DFT results

According to r2SCAN, V (Im-3m) (tensile axis ∥ [100], all other σij = 0) has a length of the most stretched V–V bond at 0% tensile strain of 2.982 Å, a length of the most stretched V–V bond at 1% tensile strain of 3.012 Å, a length of the most stretched V–V bond at 2.5% tensile strain of 3.057 Å and a length of the most stretched V–V bond at 5% tensile strain of 3.132 Å.